TaMo6 (space group No. 166), biaxial ε∥ = -1%, (0001) plane
functional: PBEsol
remark: without LO-TO splitting
highest phonon wavenumber at q = 0 (without LO–TO splitting): 238 1/cm

Rb2ZrCl6 (space group No. 148), biaxial ε∥ = +1.2%, (11-20) plane
functional: r²SCAN+D3(BJ)
remark: without LO-TO splitting
highest phonon wavenumber at q = 0 (without LO–TO splitting): 331 1/cm